Simulation summary

Formula & Case & Theory & Remark & IR intensity per cell summed over both in-plane directions [km/mol] \\
\hline
otherwise H-passivated (110) surface of Si & band of the Ge-H stretch of GeH bonded to Ge and two Si (one mode per cell) at the reacting site after the step SiH2Cl2(g) → SiHCl2* + H* (at two bonded surface atoms (bare Ge and bare Ge)), 1.3 nm² cell & PBEsol & not checked against measurements; the product may have lower forms; rough, from few k-points & 110 \\
a-SiO₂ (4.1 OH/nm²) & band of the bend of CH bonded to two C and Hf (the 6th highest in wavenumber of 6 such; 3 modes per cell) at the reacting site after the step O-H* + O-Hf(C5H5)(NMe2)2* → (O)2Hf(C5H5)(NMe2)* + HNMe2 (earlier: HfCp(NMe2)3 binds at O-H and loses NMe2 as HNMe2), 1.5 nm² cell & PBEsol & not checked against measurements; one small patch, and a learned potential made the glass; the product may have lower forms; rough, from few k-points & 65 \\